formula & space group & theory & result \\
\hline
MgIn2TiO6 & #146 & DFT (r2SCAN) & stiffness matrix element C15 2.3 GPa \\
Hf3NbV8 & #160 & DFT (r2SCAN) & V/N 16.2 Å3/atom \\
ScNi2Ge3 & #139 & DFT (r2SCAN) & zz component of the Sc electric-field-gradient tensor in its principal axis system 0.31 ×10²¹ V/m²; quadrupole asymmetry parameter for scandium 0.00; magnitude of CQ(Sc) 1.63 MHz; frequency of the uppermost Sc NQR line 0.349 MHz \\
Au5Sn7 & #12 & DFT (r2SCAN) & density of states at the Fermi level 0.38 per eV per atom \\